| Crystal | Functional | Remark | Reaction enthalpy at 298 K [kJ/mol] |
|---|---|---|---|
| gas-phase oxidative addition CuCp + CH3OH → CuH(CH3O)Cp | PBE0-D3(BJ)//ωB97X-D3(BJ) | the same calculation in ωB97M-V missed its lab check on transition metals' reaction enthalpies; a species has a lower, rearranged form | 57.6 |